Calculated properties

Calculations on the second transition state in the aqueous cleavage of the Si-O bond of SiH2(OSiH3)-OSiH3 (a cluster model of hydrogen silsesquioxane) by HF with H3O⁺ (3 further explicit waters, etchant at 1 mol/L, its parts already together, associative path; at this point: 2 H transfers) with ωB97M-V/SMD//B3LYP-D4 yield a Si–O(leaving group) Wiberg bond index of 0.66, a net atomic charge of the silicon centre from intrinsic atomic orbitals of 1.35 e and an IAO charge on the leaving O of -1.00 e.
With ωB97M-V//ωB97X-D3(BJ), we obtain for the gas-phase DEA reaction LaOCl + e⁻ → LaO + Cl⁻ (remark: not checked against measurements) a thermochemical onset at 0 K of 1.42 eV.
With PBE0-D3(BJ)//ωB97X-D3(BJ), we obtain for gaseous Ru(NH2)2 (name: diamidoruthenium) (remark: not checked against measurements; a ground state's spin is unsure) an ionisation energy (vertical) of 7.50 eV, an adiabatic ionisation potential (AIP) of 7.28 eV and an E(neutral) − E(anion) with both at the neutral equilibrium geometry of 0.53 eV.
Calculations on a short-circuited SrRuO$_{3}$/PbTiO$_{3}$/SrRuO$_{3}$ (001) capacitor with a tetragonal P4mm film and RuO$_{2}$-terminated electrodes (17 cation planes thick, ending in PbO, at -3% biaxial strain, cubic perovskite SrRuO3 strained to fit the film, abrupt single-domain model, at the interface that the polarization points away from) with r2SCAN+rVV10 (remark: not checked against measurements) yield an areal density of O(film)–Ru(electrode) contacts of 7.1 per nm², a d$_{min}$(O_film–Ru_electrode) of 1.91 Å and a mean contact distance between the film's oxygen and the electrode's ruthenium atoms of 1.91 Å.
Calculations on a surface Mo atom (bonded to O and 10 Mo, and to Cl of the adsorbate; 1.1 Å below the adsorbate-free surface's top heavy atom; one of 4 alike) beside reacted MoOCl4 (split into Cl3MoO (on Mo and O) and Cl (on Mo)) on O(2×1)/Mo(110) with threefold-hollow adsorption at θ_O = 0.5 (surface concentration Γ = 0.89 nm⁻²) with r2SCAN on r2SCAN+rVV10 geometries (remark: other products may be lower) yield a Bader effective charge of molybdenum in the ground state of 0.44 e, a Bader charge of Mo with the core hole (hole charge included) of 0.01 e and a range of initial-state Mo 3d5/2 core-level shifts among like atoms (max − min) of 0.13 eV.
With r2SCAN, we obtain for oxygen vacancy in amorphous In–Ga–Zn–O (In:Ga:Zn = 1:3:6) (avg. over O positions bonded to 4 Zn) (remark: a learned potential made the glass; not checked against measurements) a relative energy with respect to the average oxygen site, charge +2 of -0.11 eV.
With HSE06 on r2SCAN+rVV10 geometries, we obtain for polar orthorhombic (Pca21) ZrO2 with Sc on 12.5% of the cation sites and Nb on 12.5% of the cation sites (stress-free, one quasi-random Zr24Sc4Nb4O64 cell) (remark: not checked against measurements) a computed VBM–CBM gap (counting any defect levels) of 4.56 eV.
Calculations on a C-vacancy complex in diamond cubic Si (Fd$\bar{3}$m) (charge -2, atom: Si with 4 Si at 2.34 to 2.92 Å, 2.1 Å from the defect) with PBEsol ΔSCF on r2SCAN geometries (remark: such values missed their lab check; the ground state's spin is unsure; one k-point can split like atoms by about 0.3 eV; the frozen core may make Si's shifts 10 to 20% too large) yield a Si 2p binding energy shift with respect to the pristine bulk of -1.00 eV.
Calculations on the reaction O-H* + benzaldehyde → O-(benzaldehyde·H)* on OH-terminated amorphous SiO$_{2}$ (4.1 OH nm⁻²) (surface cell area 1.45 nm², p = 10 Pa) with transition-state theory on rev-vdW-DF2//r2SCAN+rVV10 (remark: this method missed its lab check on sticking probabilities; one patch of a glass that a learned potential made; the product can fall back, so it assumes a further step that takes 1 s; the slab has a lower form) yield a log10(r$_{net}$ / s⁻¹) per site at 150 °C, competing reactions neglected of -7.3, a log10(r$_{net}$ / s⁻¹) per site at 250 °C, competing reactions neglected of -8.7, a log10(r$_{net}$ / s⁻¹) per site at 350 °C, competing reactions neglected of -9.8 and a log10(r$_{net}$ / s⁻¹) per site at 450 °C, competing reactions neglected of -10.5.
Calculations on a free-standing (100) film of 6 cation layers cut from monoclinic (P21/c) HfO2 (with 1 × (O replaced by 2 F) on each face per 27 Å² cell) with r2SCAN+rVV10 (remark: not checked against measurements; the k-mesh can miss a band edge) yield an average bulk-based EA of the two surfaces of 4.55 eV.
With scalar-relativistic r2SCAN, we obtain for a pair of neutral Rb and Ir atoms in vacuum (lowest-energy electronic state found) an E(next) − E(lowest) for the electron configurations found at R = 0.35 Å of 0.35 eV, an E(next) − E(lowest) for the electron configurations found at R = 0.4 Å of 0.12 eV, an E(next) − E(lowest) for the electron configurations found at R = 1.8 Å of 0.93 eV, an E(next) − E(lowest) for the electron configurations found at R = 2 Å of 0.13 eV, an E(next) − E(lowest) for the electron configurations found at R = 2.2 Å of 0.76 eV and an E(next) − E(lowest) for the electron configurations found at R = 2.4 Å of 0.48 eV.
With transition-state theory on optB88-vdW//r2SCAN+rVV10, we obtain for the reaction [C4H10O3P]H* + HfCl4 → [C4H10O3P]HfCl3* + HCl at a full inhibitor layer of butylphosphonic acid (bound by BuPO3H2 + OH* → PC4H10O3* + H2O; 3.4 per nm²) on OH-terminated amorphous TiO$_{2}$ (4.1 OH nm⁻²) (surface cell area 1.46 nm², p = 10 Pa) (remark: not checked against measurements; an unconfirmed saddle; one patch of a glass that a learned potential made; with estimated vibrations) an Arrhenius activation energy of the reaction from the adsorbed state at 250 °C of 0.87 eV, a log10 of the rate constant from the adsorbed state in s⁻¹ at 250 °C of 4.7 and a log10 of the reaction probability at 250 °C of 0.0.
Calculations on the reaction C4H12NOSi* + H2O → C4H13NOSi + OH* at a full inhibitor layer of bis(dimethylamino)dimethylsilane (bound by SiMe2(NMe2)2 + H* → SiC4H12N* + C2H7N; 3.1 per nm²) on OH-terminated amorphous Ta$_{2}$O$_{5}$ (4.7 OH nm⁻²) (slab cell with a surface area of 1.27 nm²) with r2SCAN+rVV10 (remark: this method missed its lab check on layers' densities and losses; a lower path may exist; one patch of a glass that a learned potential made; the products lie above the transition state; the slab has a lower form) yield a transition-state energy relative to the adsorbed state of 0.79 eV and a TS energy relative to separated reactants of 0.03 eV.
Calculations on a Se atom (in HSe; bonded to H, and to Si and Co of the surface) of reacted H2Se (split into HSe (on Co and Si) and H (on Co)) on CoSi$_{2}$(111) (bare, Si-Co-Si termination) (surface concentration Γ = 0.91 nm⁻²) with r2SCAN ΔSCF on r2SCAN+rVV10 geometries (remark: its lab check passed, but had no case like this; its calibration, in a metal, may not carry over; other products may be lower) yield a Se 3d5/2 core-level binding energy relative to E$_{F}$ (calibrated against one experimental peak) of 54.93 eV.
Calculations on a Zn atom (neighbours O at 1.91, 1.94, 1.96 and 2.15 Å; nearest metal Ga at 2.90 Å; 3.14 Å from the defect) at an O vacancy (charge +2; the missing O was bonded to 3 Ga; nearest metals Ga at 2.0 Å, Ga at 2.1 Å, Ga at 2.2 Å, Zn at 2.7 Å and Zn at 3.1 Å) in amorphous In-Ga-Zn oxide (In:Ga:Zn = 1:2:1) with HSE06 ΔSCF on r2SCAN geometries (remark: not checked against measurements; a learned potential made the glass; without the cell's charged background, about 0.2 eV higher per unit of positive charge) yield a Zn 2p core-level binding energy shift relative to the Zn average in the defect-free film of -0.26 eV.
Calculations on the Ta-O pair (Ta on Al's site and interstitial O) in Al (Fm-3m) (108-site supercell, 3.49 Å apart, sharing 2 host neighbours, O beside 4 Al) with RPBE on rescaled r2SCAN geometries (remark: not checked against measurements; takes r2SCAN's k-mesh correction, which is too large for this functional; the interaction reaches far, so further shells and periodic images may matter; may not be converged with the k-mesh) yield an E$_{bind}$ (> 0 attractive, < 0 repulsive) of -0.017 eV.
With r2SCAN+rVV10, we obtain for XeF$_{2}$ adsorbed on an amorphous Al$_{2}$O$_{3}$ surface carrying 7.2 F per nm² (non-dissociative adsorption, θ = 0.90 nm⁻²) (remark: one small patch, and a learned potential made the glass; the surface is metastable, as it has a lower form; at best metastable, as a reacted form is lower in r2SCAN+rVV10) a distortion energy of the surface on adsorption of 0.44 eV, an adsorbate distortion energy of 0.25 eV, an E$_{int}$ between the deformed adsorbate and surface of -2.10 eV, a dispersion component of the adsorption energy from the nonlocal correlation functional of -0.21 eV, a ΔE$_{ZPE}$ on adsorption of 0.03 eV and a maximum harmonic frequency of the adsorbate of 590 1/cm.
Calculations on oxygen interstitial (O_i) in amorphous In-Ga oxide with In:Ga = 3:1 (at a site where it rests at charge 0 as a peroxide ion, with O bonded to In at 2.12 Å, In at 2.13 Å, In at 2.63 Å, and O bonded to In at 2.16 Å, In at 2.41 Å, In at 2.54 Å, Fermi level at the conduction band minimum, against ½O2) with HISS (remark: a learned potential made the glass; not checked against measurements, and a related check on crystals missed; a single hole may be bound too weakly; one site in one model) yield a defect formation energy, q = -1 of 0.23 eV.
With optB88-vdW//rev-vdW-DF2, we obtain for the dissociation of adsorbed CH$_{2}$CCH into adsorbed CH$_{2}$CC and H on the Al/Ir-terminated IrAl(110) surface (remark: not checked against measurements) a reaction energy at infinite separation of the adsorbed species of 0.59 eV.
With rev-vdW-DF2, we obtain for SiH$_{2}$ adsorbate on NiSi$_{2}$(111), Si-terminated (remark: this method missed its lab check) a formation energy (reference species: SiH$_{4}$(g), H$_{2}$(g)) of -0.32 eV.
With r2SCAN+rVV10, we obtain for the etch step (*Ge)2(*GeH)Si(OH) + HF(g) + H2O(g) → (*Ge)2(*GeH)SiF + H2O(g) + H2O(g) (HF replacing OH, with H2O as the proton's relay) on OH/H-terminated Si$_{0.5}$Ge$_{0.5}$(100) (OH on Si and H on Ge in each dimer, alternating sides of the row) (at the silicon atom that originally has one 1.66 Å Si-O bond and 2.39, 2.39 and 2.46 Å Si-Ge bonds, losing the 1.66 Å bond, 1.22 nm² per cell) (remark: one random arrangement of the alloy; the saddle covers only part of the step) an outward dipole moment of the cell at the TS relative to the unreacted surface of 0.26 e Å, a Hirshfeld charge on the reacting Si atom at the transition state of 0.21 e and a Hirshfeld charge on the reacting F atom at the transition state of -0.20 e.
With ωB97M-V/C-PCM//B3LYP-D4 with no outer waters, we obtain for the equilibrium in water between reactants [NbOF$_{4}$(H$_{2}$O)]⁻ + HF and products [NbF$_{5}$(OH)]⁻ + H$_{2}$O (remark: not checked against measurements, and ωB97M-V/SMD's mean absolute error on binding constants is 8.1 log units) a log K$_{eq}$ at 25 °C of 3.5.
With ωB97M-V//ωB97X-D3(BJ), we obtain for the reaction SnOF$_{2}$(g) → SnF$_{2}$(g) + O(g) (remark: not checked against measurements) a bond dissociation energy at 0 K of 1.80 eV.
Calculations on the reaction HfCp2Me2 → Hf(C5H5)2Me* + Me* (HfCp2Me2 = bis(cyclopentadienyl)dimethylhafnium) on hydroxylated m-ZrO$_{2}$($\bar{1}$11) surface (4.5 bridging OH/nm²) (surface cell area 1.33 nm², p = 10 Pa) with transition-state theory on rev-vdW-DF2//r2SCAN+rVV10 (remark: this method missed its lab check on sticking probabilities; a lower path may exist; includes a rearrangement of the surface; the product can fall back, so it assumes a further step that takes 1 s; with estimated vibrations) yield a log10(r$_{net}$ / s⁻¹) per site at 150 °C, competing reactions neglected of -3.9, a log10(r$_{net}$ / s⁻¹) per site at 250 °C, competing reactions neglected of -6.1, a log10(r$_{net}$ / s⁻¹) per site at 350 °C, competing reactions neglected of -7.6 and a log10(r$_{net}$ / s⁻¹) per site at 450 °C, competing reactions neglected of -8.6.
Calculations on an O atom (bonded to 2 In, 1 Ga and 1 Zn; 3.45 Å from the defect) at an O vacancy (charge +2; the missing O was bonded to 2 In and 2 Zn; nearest metals Zn at 1.6 Å, Zn at 1.9 Å, In at 2.5 Å, In at 2.6 Å and Ga at 3.0 Å) in a-InGaZnO$_{4}$ model prepared by cooling at 270 K/ps with HSE06 on r2SCAN geometries (remark: such values missed their lab check; a learned potential made the glass; includes a lasting rearrangement of the glass) yield a ¹⁷O C_Q of 2.88 MHz.
With r2SCAN+rVV10, we obtain for one Au atom on a substrate-free 1T-TiS$_{2}$ single layer with an isolated S vacancy in the upper atomic plane of S (deposited from above, final relaxed position) a q$_{Bader}$(Au) of -0.45 e, an atomic moment of gold by Hirshfeld analysis of 0.00 μ_B, a total spin moment M$_{tot}$ of 0 μ_B and a nearest-neighbor Au–Ti distance of 2.70 Å.
Calculations on F in place of one Si atom 0.4 Å below the Si-terminated ZrSi2(021) surface (axes c < a < b, F relaxes off the site) with r2SCAN+rVV10 on rescaled rev-vdW-DF2 geometries (remark: the same calculation in rev-vdW-DF2 missed its lab check on pure metals) yield an incorporation energy of F in place of Si (F supplied by gaseous HF minus ½ H$_{2}$, displaced atom going to crystalline Si) of -1.18 eV and an impurity segregation energy, E(this site) − E(same site type 5.3 Å deep) of -2.77 eV.
Calculations on the reaction HMe-amd* → Me-amd* + H* on Al/Ni-terminated NiAl(110) (HMe-amd: N,N'-dimethylacetamidine, Me-amd: N,N'-dimethylacetamidinate) with harmonic transition-state theory on rev-vdW-DF2 (remark: this method missed its lab check on barriers) yield a base-10 logarithm of the forward reaction rate constant in s⁻¹ at 200 °C of 10.6, a base-10 logarithm of the forward reaction rate constant in s⁻¹ at 300 °C of 11.3, a base-10 logarithm of the forward reaction rate constant in s⁻¹ at 400 °C of 11.8, a log10 of the reverse rate coefficient in s⁻¹ per surface site at 300 °C, for unit coverages of the reacting species of 5.4 and a log₁₀ of the surface reaction probability per collision from the gas phase at 300 °C of 0.0.
Calculations on a β-Ga$_{2}$O$_{3}$ film (C2/m phase, (100) orientation, free-standing, 6 cation layers) (indices based on a 12.2 × 3.0 × 5.8 Å unit cell, 2×1 supercell, coverage of 4 HF per 35 Å² on each side) with r2SCAN+rVV10 (remark: not checked against measurements) yield a mean cation Bader charge Q$_{B}$ in cation layer 1 from the surface, averaged over the upper and lower faces of 1.98 e, a mean cation Bader charge Q$_{B}$ in cation layer 2 from the surface, averaged over the upper and lower faces of 1.95 e and a mean cation Bader charge Q$_{B}$ in cation layer 3 from the surface, averaged over the upper and lower faces of 1.96 e.
Calculations on tetragonal (P42/nmc) Hf0.5Zr0.5O2 with Sr on 3.12% of the cation sites and compensating vacancies on 1.56% of the O sites (clamped to the polar phase's (111) plane at +3% biaxial strain, in its own lowest orientation, one quasi-random Zr16Hf15SrO63 cell) with r2SCAN+rVV10 (remark: the tetragonal cell is distorted, and is tetragonal only on average) yield a cell volume divided by the number of cation sites of 34.45 Å³ and a half the trace of the in-plane stress tensor (tensile positive) of 3.5 GPa.
Calculations on a Ga atom (bonded to 4 O; 3.63 Å from the defect) at an O vacancy (charge 0; the missing O was bonded to 1 In and 2 Ga; nearest metals Ga at 1.3 Å, Ga at 1.6 Å, In at 2.2 Å, In at 3.4 Å and Ga at 3.4 Å) in amorphous In-Ga-Zn oxide (In:Ga:Zn = 1:4:1) with HSE06 on r2SCAN geometries (remark: such values missed their lab check; a learned potential made the glass) yield a ⁷¹Ga quadrupolar coupling constant C_Q of 13.9 MHz.
With spin-polarized r2SCAN+rVV10 on geometries relaxed without spin, we obtain for the Pt(001)/P4mm-BaTiO$_{3}$(001)/Pt(001) junction in short circuit (17 cation-containing layers, TiO$_{2}$ facing the electrodes, film at -1% equibiaxial strain, face-centred cubic Pt strained into registry with it, atomically abrupt, monodomain) (remark: the same calculation in HSE06 missed its lab check; sensitive to the k-mesh; carriers spilled into the film in r2SCAN+rVV10, so barriers and fields reflect a pinned band edge, not the interface) an electron barrier height for polarization directed away from the interface of 0.47 eV, a conduction-band offset from the electrode Fermi level (P toward the interface) of -0.31 eV, a p-type SBH (polarization away from the interface) of 1.77 eV and a Φ$_{p}$ (P pointing toward the interface) of 2.55 eV.